DFT results

optB88-vdW//r²SCAN+rVV10 gives the reaction HfCp(NMe2)3 → Hf(NMe2)3* + C5H5* (HfCp(NMe2)3 = (cyclopentadienyl)tris(dimethylamido)hafnium) on H-terminated Ru(0001) with one H atom in every fcc hollow (1.01 nm² supercell) (remark: r2SCAN+rVV10 missed its lab check on barriers; crowded by its periodic images) an ETS − E(separated reactants) of 0.73 eV.